First-principles data

With PBEsol, we obtain for a Nb-for-Ge substitution in zincblende Ge₀.₅Si₀.₅ (F4̄3m, cubic) (ordered model, charge +1, Nb relaxed off the site) (remark: from a small supercell, whose images affect the defect strongly) a distance from Nb to Si (the 3 nearest Si among the neighbors of Nb and of its starting site) of 2.45 Å, a stretching force constant between Nb and Si (the 3 nearest Si among the neighbors of Nb and of its starting site) of 9.8 eV/Å², a distance from Nb to Si (the 4th nearest Si among the neighbors of Nb and of its starting site) of 2.74 Å, a stretching force constant between Nb and Si (the 4th nearest Si among the neighbors of Nb and of its starting site) of 2.8 eV/Å², a distance from Nb to Ge (the 3 nearest Ge among the neighbors of Nb and of its starting site) of 3.14 Å and a stretching force constant between Nb and Ge (the 3 nearest Ge among the neighbors of Nb and of its starting site) of 0.7 eV/Å².